Simulation summary

Within HSE06 on r2SCAN geometries, an O atom (bonded to 3 In and 1 Zn; 3.67 Å from the defect) at an O vacancy (charge +2; the missing O was bonded to 3 In and 1 Zn; nearest metals In at 2.2 Å, Zn at 2.3 Å, In at 2.4 Å, In at 2.6 Å and Ga at 3.1 Å) in a-InGaZnO4 (remark: such values missed their lab check; a learned potential made the glass) is found to have a C_Q (e²qQ/h) of ¹⁷O of 3.09 MHz.